Simulation summary

monoclinic HfO2, W_Hf-Sn_Hf, charge -1, spin 1/2, about C1 symmetry, nucleus: W with 7 O at 2.03 to 2.18 Å, part of the defect and with the most spin by r2SCAN on HSE06 geometries (remark: this charge is never the stable one; may be spin-contaminated) → net spin on the atom (in its Voronoi cell) 1.376 electrons
tetragonal SrTiO3, Zn_Ti center, charge -1, spin 1/2, about C1 symmetry, nucleus: Zn with 6 O at 2.04 to 2.15 Å, part of the defect, 2.15 Å from the atom with the most spin by HSE06 (remark: this charge is never the stable one; some of the distortion may be the host's own; the isotropic part lacks core polarization) → principal ⁶⁷Zn hyperfine value (smallest in size) -3.79 MHz, principal ⁶⁷Zn hyperfine value (middle in size) -12.0 MHz, principal ⁶⁷Zn hyperfine value (largest in size) -12.4 MHz
amorphous SiO2 with 1.4 free OH per nm², one impact of a neutral 25 eV Ne atom, incident along the normal, on a line that passes 0.34 Å from O 0.6 Å below the top and 1.46 Å from Si 1.2 Å below the top, slab at 0 K by r2SCAN molecular dynamics (remark: not checked against measurements; the total energy wasn't well conserved; one trajectory, not a mean; a learned potential made the glass) → kinetic energy of the reflected Ne 1.03 eV, share of its energy that the reflected Ne keeps 4.1 %
the reaction Ta(CH3)3Cl2* → Ta(CH2)(CH3)2Cl2* + H* on Si-terminated TaSi2(10-12) precovered with 7.9 Cl per nm², 1.53 nm² cell by harmonic transition-state theory on optB88-vdW//rev-vdW-DF2 (remark: the same calculation in rev-vdW-DF2 missed its lab check on clean surfaces' barriers; the surface itself rearranges; the layer rearranges into a lower form than its reference; counts from the reactant's rearranged layer; the top may be too high, as its layer is in a higher form than the reactant's; may include a further rebuilding of the surface; may be too fast, as any rise to the separated fragments isn't counted) → log10 of the forward rate constant in s⁻¹ (200 °C) -12.0, log10 of the forward rate constant in s⁻¹ (300 °C) -7.9, log10 of the forward rate constant in s⁻¹ (400 °C) -5.0
O atom in an interstitial position near the boundary between orthorhombic Hf0.5Zr0.5O2(100) and amorphous SiO2, 4.4 Å into the amorphous SiO2 from interface 1, bonded to 2 Si at charge 0, bonded to 2 Si at charge -2 by r2SCAN (remark: one site in one model; the defect moves or rebonds away from this site; the same calculation in HSE06 missed its lab check) → transition level above valence band of orthorhombic Hf0.5Zr0.5O2 (0/-1) 2.08 eV
the product complex of the gas-phase ligand exchange TiF4 + SiCl(CH3)3 → TiClF3 + SiF(CH3)3, singlet by ωB97X-D3(BJ) → Ti-F distance (bond that the reaction breaks) 2.29 Å, Ti-F Mayer bond order (bond that the reaction breaks) 0.20, Si-Cl distance (bond that the reaction breaks) 3.71 Å, Si-Cl Mayer bond order (bond that the reaction breaks) 0.00, Ti-Cl distance (bond that the reaction forms) 2.21 Å, Ti-Cl Mayer bond order (bond that the reaction forms) 1.03
RuO2 (P42/mnm), F trapped at a vacancy of Ru, F next to 2 Ru and 2 O, host O displaced off the lattice sites, including the vacancy's formation, F taken from HF with release of H2, removed Ru referred to the pure element by PBEsol on rescaled r2SCAN geometries (remark: not checked against measurements; run without spin, though r2SCAN would give the crystal moments) → solution energy (without zero-point energy) 5.72 eV, solution energy (with zero-point energy from r2SCAN) 5.67 eV
adsorbed SiH2I on tetragonal MoSi2(112) (Si termination, 8.1 Cl/nm² preadsorbed), 1.24 nm² cell by RPBE//rev-vdW-DF2 (remark: the same calculation in rev-vdW-DF2 missed its lab check on clean surfaces; the surface itself rearranges; the layer rearranges into a lower form than its reference; the layer has a lower arrangement that the search missed; may include a further rebuilding of the surface) → formation energy (against SiH4(g), HI(g) and H2(g)) 0.84 eV, change in adsorption energy from the clean surface (positive if weaker) 1.97 eV
lutetium atom replacing molybdenum in a free-standing 2H-MoS2 monolayer by HSE06 (remark: such sites, shapes and spins missed their lab check) → distance from the Lu atom to its nearest neighbour, S (charge +1) 2.56 Å, Bader charge of the Lu atom (charge +1) 1.79 e, distance from the Lu atom to its nearest neighbour, S (charge 0) 2.58 Å, Bader charge of the Lu atom (charge 0) 1.77 e, distance from the Lu atom to its nearest neighbour, S (charge -1) 2.57 Å, Bader charge of the Lu atom (charge -1) 1.76 e
the reaction HCHO* → HCO* + H* on Ru(0001) precovered with 1.3 hfac per nm², 1.59 nm² cell, hfac: hexafluoroacetylacetonate by optB88-vdW//rev-vdW-DF2 (remark: not checked against measurements) → reaction energy (each species adsorbed separately) -0.32 eV
gaseous WHF3, name: trifluorohydridotungsten by binary-encounter-Bethe (BEB) theory on G0W0 levels//ωB97X-D3(BJ) (remark: not checked against measurements) → total electron-impact ionization cross section at 10 eV 0.111 Å², total electron-impact ionization cross section at 12 eV 0.335 Å², total electron-impact ionization cross section at 15 eV 0.807 Å², total electron-impact ionization cross section at 20 eV 2.40 Å², total electron-impact ionization cross section at 30 eV 5.08 Å², total electron-impact ionization cross section at 50 eV 7.56 Å²
MgZnO2 (Pmc2₁) with 12.5% Ga substitution for Mg (2.6×10²¹ cm⁻³), ordered alloy, periodic array of neutral dopants, at the undoped r2SCAN lattice, no spin-orbit coupling by r2SCAN (remark: not checked against measurements) → Fermi level above the conduction band edge (undoped host with as many electrons in rigid bands) 1.563 eV, density of states at the Fermi level (undoped host with as many electrons in rigid bands) 3.4e+21 per eV per cm³
wurtzite GaN (P63mc), interstitial Na, charge +1 by PBEsol → distance from Na to Ga (the 4th to 6th nearest Ga) 2.55 Å, stretching force constant between Na and Ga (the 4th to 6th nearest Ga) 3.7 eV/Å²
reaction Hf(CH3O)(MeCp)2* → Hf(CH3O)(MeCp)* + (MeCp)* on Si-terminated HfSi(210) (axes b < c < a) by harmonic transition-state theory on RPBE//rev-vdW-DF2 (remark: DFT didn't follow the whole path) → log10 of the forward rate constant in s⁻¹ (200 °C) 6.0, log10 of the forward rate constant in s⁻¹ (300 °C) 7.3, log10 of the forward rate constant in s⁻¹ (400 °C) 8.2, log10 of the backward rate constant in s⁻¹ (300 °C, per site at unit coverages) 2.0
near-interfacial V_O defect with one N atom added, a-HfO2 on a-SiO2, 1.2 Å into the amorphous HfO2 from interface 1 by HSE06 (remark: one site in one model; this method missed its lab check) → isotropic N-14 hyperfine coupling of the atom with the most spin (charge state +4) 45.7 MHz
ScAl (Pm-3m), Cu on Sc's site by RPBE on r2SCAN geometries (remark: not checked against measurements; may not be converged with the cell's size) → solution energy (against bulk Cu and bulk Sc) 0.68 eV
bare Mo(110), C atom (bonded to 3 H and Zn) of intact adsorbed ZnMe2, coverage 0.89 per nm² by RPBE ΔSCF on r2SCAN+rVV10 geometries (remark: its lab check passed, but had no case like this; at best metastable, as a reacted form is lower) → core-level C 1s binding energy (from the Fermi level, calibrated to one measured line) 283.34 eV
SiH3CH3(ads) → SiH2CH3(ads) + H(ads) on TiSi2(111) (C54 phase, Si termination, Br precoverage 8.8 nm⁻²), 1.36 nm² cell by RPBE//rev-vdW-DF2 (remark: the surface itself rearranges; an adsorbed state may be short-lived; the layer has a lower arrangement that the search missed; the search may have missed a lower arrangement of the layer; may include a further rebuilding of the surface; the layer is metastable; the reactant is unbound in this method, so this means little) → activation barrier from the adsorbed reactant 1.69 eV
amorphous In-Ga-Zn-O (In:Ga:Zn = 4:1:1), In atom (bonded to 5 O; 3.71 Å from the defect) at interstitial H (charge -1; as H on metal; nearest metals Zn at 1.6 Å, In at 1.9 Å, Ga at 2.8 Å, In at 2.9 Å and Ga at 3.0 Å) by LAK on r2SCAN geometries (remark: such values missed their lab check, which had only other elements; a learned potential made the glass; usually not the lowest form at this charge; includes a lasting rearrangement of the glass) → quadrupole coupling C_Q of ¹¹⁵In -259 MHz
Mn_Ni at the NiSi2(111) (Si-terminated)/TiN(111) (Ti-terminated) coincidence interface, substituting for Ni 1.7 Å from the interface plane, one solute atom per 0.88 nm², matched at 7:12 surface cells, rotated by 10.9°, TiN strained by -2.8% and -2.8% by r2SCAN (remark: not checked against measurements; an idealized interface, with no sites tried inside the TiN) → segregation energy from a substitutional site in bulk NiSi2 (negative if bound) 0.61 eV
bare (111)-oriented copper surface, C atom (bonded to 2 H and C, and to 3 Cu of the surface) of intact adsorbed C2H5, coverage 1.14 per nm² by RPBE ΔSCF on r2SCAN+rVV10 geometries (remark: not checked against measurements) → core-level C 1s binding-energy shift (relative to C bonded to 4 H in gaseous CH4, after adding the adsorbate-free surface's work function) -2.46 eV
reaction SiH3CH3* → SiH2CH3* + H* on Ru/Si-terminated CsCl-type RuSi(110) with 8.2 CH3 per nm² preadsorbed, 0.97 nm² cell by RPBE//rev-vdW-DF2 (remark: the surface itself rearranges; the layer rearranges into a higher form than its reference, and a lower one may exist; the reactant is unbound in this method, so this means little) → activation barrier from the adsorbed reactant 0.34 eV
luzonite Ga3AlAs4 (P-43m), Re on Ga's site, an ordered alloy by HSE06 (remark: spin-orbit coupling matters here, and is left out; less sure for a partly filled d or f shell; a charge may not be stable) → transition level above valence band (0/-1) 1.65 eV, transition level below conduction band (0/-1) 0.02 eV
Si32P4O74 model of phosphosilicate glass with one phosphorus atom per eight silicon atoms, reaction P-O + CH3OH → P-OCH3 + H-O of one molecule with one P-O bond, at one 1.58 Å bond picked for a low transition state, with the attacked P bonded to 4 O, and the leaving O to 1 P and 1 Si at an angle of 137° to the bond, in the product by r2SCAN+rVV10 (remark: the glass is a bond-switching model) → Bader charge of the attacked P 3.76 e, Bader charge of the leaving O -1.48 e, Bader charge of the molecule's O -1.34 e, Bader charge of the transferred H 0.67 e